Relaxed structures from a DFT study of Be on Si's site at the 90° Shockley partial in Si (Fd-3m)

They can include metastable forms and reference structures, such as a clean host or a free molecule. Learned potentials proposed many of the starting structures, and made any amorphous part.

The defect in the dipole's cell (BeSi575, charge +2), relaxed in r2SCAN:
576
Lattice="18.8602 -18.9094 0.0129 21.0645 18.9094 -0.0214 0 0 15.3992" pbc="T T T"
Si 21.816 -15.349 0.012
Si 21.726 -12.989 0.01
Si 17.27 -12.211 0.007
Si 23.915 -12.163 0.012
Si 10.546 -9.859 0.011
Si 17.254 -9.842 0.009
Si 23.897 -9.818 0.013
Si 19.483 -9.055 0.01
Si 19.529 -6.691 0.015
Si 26.135 -6.701 0.015
Si 28.348 -5.953 0.038
Si 8.263 -5.878 0.006
Si 15.075 -5.898 0.006
Si 21.759 -5.899 0.014
Si 15.18 -3.531 0.008
Si 21.882 -3.538 0.017
Si 3.674 -2.754 0.01
Si 17.457 -2.76 0.011
Si 24.122 -2.745 0.014
Si 17.76 -0.41 0.021
Si 1.057 0.396 0.005
Si 20.002 0.394 0.006
Si 20.27 2.748 0.015
Si 26.994 2.732 0.011
Si 7.333 2.789 0
Si 13.746 2.887 0.021
Si 22.516 3.545 0.017
Si 15.958 3.593 0.013
Si 16.02 5.929 0.013
Si 22.623 5.907 0.011
Si 29.343 5.859 0.03
Si 31.594 6.649 -0.007
Si 18.229 6.703 0.007
Si 24.863 6.687 0.014
Si 11.641 9.054 -0.005
Si 18.251 9.052 0.003
Si 24.895 9.055 0.004
Si 13.854 9.798 0.029
Si 20.458 9.847 -0.003
Si 27.129 9.838 0.011
Si 20.421 12.206 -0.012
Si 27.105 12.214 -0.004
Si 22.631 12.997 -0.012
Si 28.408 -3.613 0.072
Si 30.613 -2.9 0.147
Si 3.327 -0.396 0.068
Si 7.624 0.426 0.07
Si 29.289 3.47 0.062
Si 13.831 12.125 0.06
Si 13.357 0.605 0.269
Si 31.052 -0.642 0.684
Si 11.139 0.611 1.258
Si 33.283 -0.604 1.628
Si 11.727 -3.424 1.807
Si 37.621 0.392 1.836
Si 10.576 2.861 1.762
Si 16.288 -16.15 1.914
Si 18.498 -15.352 1.927
Si 18.403 -12.991 1.929
Si 25.016 -12.96 1.923
Si 13.883 -12.256 1.928
Si 20.615 -12.202 1.932
Si 13.889 -9.862 1.924
Si 20.591 -9.842 1.934
Si 27.185 -9.822 1.913
Si 16.13 -9.064 1.936
Si 29.407 -9.106 1.934
Si 9.431 -9.033 1.939
Si 22.802 -9.044 1.938
Si 29.406 -6.788 1.948
Si 16.173 -6.686 1.941
Si 22.839 -6.69 1.942
Si 9.439 -6.63 1.927
Si 18.421 -5.908 1.94
Si 25.054 -5.91 1.937
Si 11.692 -5.822 1.868
Si 25.151 -3.555 1.95
Si 4.83 -3.529 1.939
Si 18.537 -3.543 1.947
Si 33.738 -2.889 1.908
Si 20.791 -2.751 1.94
Si 14.068 -2.704 1.913
Si 21.055 -0.396 1.938
Si 23.318 0.401 1.91
Si 16.975 2.745 1.943
Si 4.063 2.762 1.926
Si 23.615 2.753 1.943
Si 32.706 3.385 1.912
Si 19.2 3.538 1.942
Si 6.22 3.606 1.903
Si 12.713 3.721 1.926
Si 32.707 5.803 1.91
Si 19.303 5.896 1.934
Si 25.981 5.891 1.939
Si 12.734 6.028 1.935
Si 14.954 6.72 1.94
Si 21.525 6.695 1.934
Si 8.338 6.764 1.866
Si 14.959 9.046 1.948
Si 28.264 9.048 1.939
Si 21.56 9.059 1.926
Si 17.155 9.839 1.926
Si 23.782 9.851 1.926
Si 17.116 12.186 1.916
Si 23.757 12.218 1.917
Si 19.306 12.991 1.909
Si 25.98 13.014 1.92
Si 19.193 15.348 1.89
Si 21.383 16.148 1.894
Si 21.02 18.502 1.877
Si 31.602 -6.03 2.017
Si 27.363 -2.784 1.979
Si 7.058 -2.704 1.951
Si 14.541 -0.376 2.016
Si 27.578 -0.421 1.958
Si 4.464 0.414 1.988
Si 16.764 0.391 1.971
Si 30.36 2.647 2.023
Si 25.895 3.517 1.952
Si 28.24 6.653 1.968
Si 31.581 -3.707 2.086
Si 6.779 -0.339 2.102
Si 29.771 0.341 2.35
Si 11.24 -0.344 3.468
Si 34.245 0.346 3.626
Si 36.548 -0.414 3.749
Si 9.465 3.679 3.697
Si 15.053 -13.008 3.847
Si 26.088 -9.072 3.845
Si 12.776 -9.028 3.842
Si 12.798 -6.629 3.823
Si 10.665 -2.649 3.755
Si 3.304 -0.402 3.848
Si 1.061 0.402 3.808
Si 33.97 2.709 3.805
Si 13.688 2.776 3.833
Si 36.194 3.534 3.816
Si 9.445 6.003 3.768
Si 31.602 6.641 3.846
Si 18.243 9.031 3.846
Si 20.449 9.837 3.848
Si 20.415 12.198 3.835
Si 27.147 12.266 3.843
Si 16.022 12.954 3.848
Si 22.621 12.99 3.836
Si 22.51 15.35 3.822
Si 18.103 16.149 3.817
Si 19.624 -16.145 3.852
Si 21.818 -15.346 3.861
Si 21.72 -12.992 3.858
Si 17.277 -12.214 3.854
Si 23.917 -12.197 3.857
Si 10.547 -9.864 3.857
Si 23.886 -9.851 3.86
Si 17.259 -9.846 3.856
Si 19.484 -9.061 3.859
Si 19.526 -6.698 3.862
Si 26.096 -6.743 3.862
Si 28.312 -6.042 3.864
Si 15.062 -5.871 3.865
Si 21.75 -5.904 3.865
Si 8.326 -5.797 3.86
Si 28.333 -3.734 3.882
Si 34.811 -3.608 3.856
Si 15.141 -3.494 3.874
Si 21.862 -3.546 3.869
Si 8.312 -3.383 3.851
Si 3.651 -2.761 3.85
Si 24.086 -2.756 3.871
Si 17.438 -2.747 3.876
Si 17.739 -0.397 3.938
Si 24.3 -0.399 3.868
Si 13.441 0.419 3.911
Si 20.009 0.393 3.899
Si 26.51 0.378 3.852
Si 20.277 2.748 3.87
Si 26.982 2.71 3.899
Si 7.287 2.892 3.855
Si 15.908 3.536 3.864
Si 22.522 3.544 3.868
Si 29.351 5.833 3.912
Si 16 5.886 3.862
Si 22.63 5.911 3.86
Si 18.213 6.677 3.856
Si 24.872 6.698 3.859
Si 11.642 6.763 3.857
Si 11.64 9.082 3.866
Si 24.911 9.074 3.85
Si 13.862 9.8 3.876
Si 27.149 9.876 3.855
Si 13.848 12.122 3.904
Si 30.47 -2.878 4.015
Si 29.316 3.433 3.975
Si 7.692 0.601 4.119
Si 29.902 -0.63 4.528
Si 9.9 0.602 5.122
Si 27.714 -0.609 5.581
Si 10.44 2.846 5.63
Si 11.719 -3.433 5.74
Si 33.42 -0.426 5.656
Si 37.688 0.401 5.67
Si 8.351 6.744 5.718
Si 19.216 15.347 5.741
Si 21.404 16.151 5.749
Si 21.087 18.514 5.72
Si 16.284 -16.149 5.767
Si 18.495 -15.355 5.779
Si 18.401 -12.994 5.783
Si 25.013 -12.945 5.797
Si 13.934 -12.202 5.774
Si 20.613 -12.208 5.786
Si 13.914 -9.826 5.766
Si 20.584 -9.849 5.788
Si 27.192 -9.831 5.767
Si 22.794 -9.06 5.784
Si 29.401 -9.07 5.798
Si 9.431 -9.038 5.784
Si 16.15 -9.046 5.78
Si 16.188 -6.678 5.781
Si 22.823 -6.71 5.792
Si 29.402 -6.747 5.809
Si 9.438 -6.638 5.782
Si 31.611 -6.013 5.831
Si 18.433 -5.905 5.788
Si 25.034 -5.942 5.788
Si 11.688 -5.828 5.762
Si 25.104 -3.604 5.799
Si 4.81 -3.54 5.772
Si 18.55 -3.545 5.793
Si 27.311 -2.895 5.792
Si 33.705 -2.792 5.756
Si 7.026 -2.703 5.765
Si 14.032 -2.698 5.824
Si 20.801 -2.75 5.799
Si 21.089 -0.398 5.821
Si 4.29 0.406 5.81
Si 23.327 0.405 5.822
Si 16.962 2.74 5.795
Si 4.061 2.773 5.777
Si 23.61 2.759 5.8
Si 19.195 3.531 5.792
Si 25.879 3.536 5.804
Si 32.85 3.515 5.767
Si 6.226 3.627 5.798
Si 12.656 3.575 5.759
Si 12.701 5.92 5.769
Si 19.301 5.894 5.784
Si 25.975 5.904 5.79
Si 32.778 5.889 5.764
Si 14.92 6.673 5.782
Si 21.525 6.688 5.784
Si 28.228 6.681 5.806
Si 14.946 9.009 5.789
Si 21.558 9.054 5.775
Si 28.259 9.064 5.782
Si 17.15 9.806 5.769
Si 23.781 9.843 5.775
Si 17.128 12.151 5.754
Si 23.749 12.21 5.763
Si 19.311 12.986 5.758
Si 25.971 13.004 5.765
Si 31.585 -3.69 5.881
Si 6.508 -0.371 5.877
Si 16.612 0.397 5.866
Si 30.628 2.688 5.873
Si 14.283 -0.339 5.957
Si 31.249 0.379 6.116
Si 9.806 -0.375 7.31
Si 34.521 0.379 7.546
Si 34.824 -3.643 7.643
Si 10.412 -2.68 7.596
Si 36.719 -0.409 7.625
Si 26.838 0.339 7.62
Si 9.46 3.671 7.59
Si 9.435 5.994 7.646
Si 19.619 -16.146 7.71
Si 21.815 -15.349 7.715
Si 15.063 -12.99 7.705
Si 21.726 -12.988 7.713
Si 17.285 -12.199 7.71
Si 23.915 -12.162 7.714
Si 10.551 -9.853 7.71
Si 17.262 -9.832 7.711
Si 23.897 -9.817 7.713
Si 12.788 -9.046 7.693
Si 19.489 -9.049 7.713
Si 26.107 -9.037 7.692
Si 12.822 -6.661 7.674
Si 19.532 -6.685 7.719
Si 26.137 -6.695 7.712
Si 8.262 -5.878 7.705
Si 15.08 -5.894 7.709
Si 21.761 -5.896 7.72
Si 28.35 -5.932 7.732
Si 28.405 -3.587 7.745
Si 8.184 -3.505 7.694
Si 15.184 -3.528 7.713
Si 21.883 -3.533 7.729
Si 3.674 -2.752 7.714
Si 17.463 -2.757 7.72
Si 24.12 -2.743 7.728
Si 17.774 -0.409 7.738
Si 24.511 -0.401 7.684
Si 1.051 0.397 7.72
Si 20.023 0.391 7.737
Si 20.274 2.746 7.722
Si 27.041 2.706 7.685
Si 34.005 2.712 7.693
Si 7.33 2.79 7.7
Si 13.745 2.886 7.721
Si 22.521 3.541 7.726
Si 29.34 3.457 7.734
Si 15.956 3.593 7.714
Si 36.214 3.552 7.687
Si 29.363 5.849 7.71
Si 16.019 5.928 7.712
Si 22.624 5.904 7.714
Si 11.643 6.736 7.687
Si 18.228 6.703 7.706
Si 24.865 6.684 7.716
Si 31.608 6.658 7.688
Si 11.642 9.06 7.697
Si 18.251 9.052 7.701
Si 24.895 9.054 7.704
Si 13.86 9.792 7.709
Si 20.458 9.849 7.698
Si 27.128 9.841 7.708
Si 13.847 12.117 7.725
Si 20.422 12.209 7.688
Si 27.103 12.216 7.695
Si 16.031 12.929 7.667
Si 22.63 13 7.69
Si 22.526 15.362 7.683
Si 18.113 16.136 7.66
Si 30.62 -2.867 7.842
Si 3.322 -0.394 7.775
Si 7.617 0.426 7.768
Si 13.354 0.604 7.969
Si 31.154 -0.606 8.264
Si 11.134 0.61 8.955
Si 33.337 -0.632 9.274
Si 11.725 -3.423 9.506
Si 10.574 2.861 9.461
Si 16.294 -16.147 9.632
Si 18.503 -15.347 9.637
Si 18.408 -12.986 9.635
Si 25.017 -12.957 9.625
Si 13.892 -12.244 9.628
Si 20.62 -12.197 9.636
Si 13.895 -9.853 9.625
Si 20.598 -9.835 9.636
Si 27.186 -9.818 9.614
Si 16.135 -9.057 9.638
Si 29.404 -9.092 9.634
Si 9.432 -9.031 9.636
Si 22.809 -9.034 9.64
Si 29.408 -6.77 9.645
Si 16.179 -6.68 9.645
Si 22.856 -6.679 9.644
Si 9.438 -6.629 9.626
Si 18.429 -5.903 9.646
Si 25.074 -5.891 9.64
Si 11.692 -5.821 9.568
Si 4.829 -3.529 9.642
Si 33.764 -2.917 9.575
Si 14.066 -2.703 9.613
Si 23.428 0.388 9.639
Si 37.651 0.397 9.606
Si 16.974 2.749 9.644
Si 23.644 2.746 9.639
Si 4.063 2.764 9.63
Si 32.722 3.409 9.605
Si 19.199 3.541 9.643
Si 25.927 3.498 9.631
Si 6.22 3.607 9.604
Si 12.711 3.722 9.624
Si 32.72 5.819 9.607
Si 19.302 5.899 9.634
Si 25.994 5.878 9.63
Si 12.733 6.029 9.634
Si 14.952 6.724 9.636
Si 21.524 6.697 9.634
Si 28.249 6.651 9.647
Si 8.338 6.767 9.567
Si 28.267 9.047 9.63
Si 14.957 9.05 9.642
Si 21.559 9.06 9.626
Si 17.155 9.838 9.624
Si 23.782 9.851 9.625
Si 17.117 12.182 9.613
Si 23.756 12.218 9.618
Si 19.308 12.988 9.613
Si 25.98 13.014 9.621
Si 19.197 15.342 9.598
Si 21.386 16.147 9.607
Si 21.039 18.504 9.621
Si 31.623 -6.071 9.678
Si 31.62 -3.769 9.734
Si 18.549 -3.537 9.656
Si 25.194 -3.535 9.651
Si 27.415 -2.754 9.68
Si 7.057 -2.704 9.652
Si 20.808 -2.746 9.655
Si 14.538 -0.376 9.717
Si 21.125 -0.396 9.659
Si 27.769 -0.406 9.652
Si 4.462 0.414 9.694
Si 16.759 0.394 9.674
Si 30.397 2.663 9.697
Si 6.777 -0.339 9.803
Si 29.993 0.346 10.019
Si 11.236 -0.344 11.165
Si 34.114 0.306 11.337
Si 9.466 3.678 11.396
Si 12.776 -9.026 11.542
Si 26.104 -9.045 11.546
Si 12.798 -6.627 11.524
Si 34.801 -3.629 11.544
Si 10.663 -2.649 11.454
Si 36.481 -0.433 11.477
Si 1.076 0.405 11.536
Si 33.93 2.685 11.512
Si 13.686 2.777 11.532
Si 36.166 3.518 11.523
Si 9.445 6.002 11.467
Si 31.602 6.65 11.539
Si 24.878 6.692 11.549
Si 18.239 9.035 11.549
Si 24.913 9.069 11.545
Si 20.447 9.836 11.55
Si 20.412 12.196 11.539
Si 27.148 12.261 11.541
Si 16.016 12.938 11.547
Si 22.62 12.987 11.54
Si 22.509 15.347 11.53
Si 18.088 16.14 11.522
Si 19.63 -16.141 11.56
Si 21.823 -15.339 11.565
Si 15.04 -13.019 11.55
Si 21.728 -12.983 11.561
Si 17.269 -12.219 11.557
Si 23.925 -12.184 11.559
Si 10.548 -9.859 11.557
Si 17.259 -9.849 11.558
Si 23.901 -9.833 11.56
Si 19.488 -9.058 11.56
Si 19.539 -6.693 11.565
Si 26.135 -6.706 11.562
Si 28.347 -5.969 11.568
Si 15.061 -5.87 11.565
Si 21.769 -5.893 11.567
Si 8.325 -5.798 11.56
Si 28.45 -3.64 11.576
Si 15.14 -3.493 11.575
Si 21.901 -3.534 11.576
Si 8.312 -3.384 11.55
Si 30.628 -2.855 11.644
Si 3.65 -2.763 11.557
Si 17.437 -2.745 11.575
Si 24.143 -2.738 11.579
Si 3.313 -0.403 11.563
Si 17.744 -0.396 11.632
Si 24.477 -0.394 11.605
Si 13.435 0.42 11.607
Si 20.019 0.394 11.588
Si 26.772 0.375 11.612
Si 20.284 2.749 11.565
Si 27.017 2.731 11.593
Si 7.289 2.891 11.555
Si 15.904 3.544 11.562
Si 22.533 3.542 11.557
Si 29.318 3.468 11.637
Si 15.996 5.895 11.562
Si 22.635 5.909 11.554
Si 29.353 5.855 11.598
Si 18.21 6.681 11.556
Si 11.64 6.763 11.555
Si 11.636 9.082 11.562
Si 13.86 9.794 11.575
Si 27.151 9.87 11.55
Si 13.84 12.112 11.598
Be 30.74 -0.688 11.825
Si 7.696 0.601 11.819
Si 9.902 0.602 12.822
Si 33.083 -0.55 13.286
Si 10.442 2.846 13.329
Si 11.716 -3.433 13.439
Si 37.644 0.39 13.371
Si 8.351 6.742 13.417
Si 19.199 15.342 13.446
Si 21.062 18.508 13.426
Si 16.27 -16.156 13.466
Si 18.486 -15.357 13.48
Si 18.4 -12.993 13.483
Si 25.014 -12.946 13.496
Si 13.902 -12.231 13.473
Si 20.614 -12.201 13.485
Si 13.899 -9.846 13.465
Si 20.596 -9.838 13.487
Si 27.19 -9.834 13.465
Si 16.139 -9.059 13.479
Si 29.395 -9.077 13.496
Si 9.43 -9.039 13.484
Si 22.809 -9.038 13.483
Si 29.394 -6.757 13.507
Si 16.183 -6.687 13.479
Si 22.858 -6.679 13.491
Si 9.437 -6.639 13.482
Si 31.606 -6.056 13.547
Si 18.431 -5.909 13.484
Si 25.08 -5.891 13.488
Si 11.686 -5.829 13.462
Si 4.814 -3.545 13.473
Si 18.551 -3.548 13.487
Si 25.207 -3.535 13.501
Si 27.456 -2.793 13.508
Si 33.672 -2.848 13.453
Si 7.028 -2.706 13.466
Si 14.027 -2.698 13.521
Si 20.806 -2.749 13.49
Si 27.973 -0.48 13.501
Si 21.101 -0.398 13.499
Si 4.306 0.407 13.513
Si 23.347 0.406 13.488
Si 16.961 2.743 13.49
Si 4.067 2.773 13.477
Si 23.614 2.761 13.493
Si 19.195 3.534 13.484
Si 25.881 3.542 13.492
Si 32.772 3.457 13.467
Si 6.229 3.627 13.498
Si 12.657 3.575 13.458
Si 12.701 5.92 13.467
Si 19.3 5.896 13.481
Si 25.974 5.908 13.486
Si 32.735 5.851 13.462
Si 14.917 6.68 13.487
Si 21.526 6.688 13.478
Si 28.227 6.68 13.504
Si 14.939 9.018 13.499
Si 21.559 9.052 13.473
Si 28.258 9.063 13.483
Si 17.145 9.808 13.474
Si 23.783 9.838 13.471
Si 17.117 12.152 13.463
Si 23.752 12.206 13.462
Si 19.302 12.983 13.461
Si 25.974 12.999 13.464
Si 21.39 16.147 13.452
Si 31.563 -3.751 13.567
Si 6.518 -0.373 13.579
Si 16.603 0.4 13.553
Si 30.501 2.671 13.576
Si 14.277 -0.338 13.652
Si 30.547 0.303 13.913
Si 9.811 -0.375 15.011
Si 34.301 0.338 15.159
Si 10.414 -2.681 15.296
Si 36.581 -0.423 15.274
Si 26.736 0.376 15.35
Si 9.462 3.67 15.289
Si 9.436 5.993 15.345
Si 19.621 -16.148 15.403
Si 15.043 -13.009 15.401
Si 12.782 -9.052 15.392
Si 26.105 -9.041 15.39
Si 12.818 -6.666 15.372
Si 34.788 -3.64 15.366
Si 8.187 -3.506 15.394
Si 24.439 -0.398 15.387
Si 33.956 2.691 15.376
Si 36.181 3.53 15.379
Si 11.644 6.732 15.386
Si 16.015 12.931 15.377
Si 22.526 15.358 15.377
Si 18.08 16.136 15.358
